Calculated properties

| crystal | case | functional | remark | NQCC C_Q for ¹⁷O [MHz] | electric-field-gradient (EFG) asymmetry η |
|---|---|---|---|---|---|
| InGaZnO$_{4}$ in the amorphous phase | O atom (bonded to 2 In and 1 Zn; to 3 In and 1 Zn without the defect; 2.69 Å from the defect) at interstitial H (charge +1; as a hydroxyl; nearest metals Ga at 2.4 Å, In at 2.6 Å, Ga at 2.8 Å, Ga at 2.9 Å and Zn at 3.0 Å) | DFT-r2SCAN | such values missed their lab check; a learned potential made the glass; includes a lasting rearrangement of the glass | 3.05 | 0.01 |